Computed values

Crystal	Case	Theory	Remark	Residual outward Ek of escaped Br (est., E_recoil = 5.966 eV) [eV]	Residual outward Ek of escaped Br (est., E_recoil = 7.398 eV) [eV]
(-111) surface of monoclinic HfO2, hydroxylated with 2.3 terminal and 2.3 bridging OH groups per nm², after exchange of OH for Br at 0.8 per nm²	recoil ejection of Br from the surface, 1.31 nm² slab at 0 K, outermost Br launched along the outward normal, 3 bonds to substrate Hf	r2SCAN molecular dynamics	not checked against measurements	0.45	1.83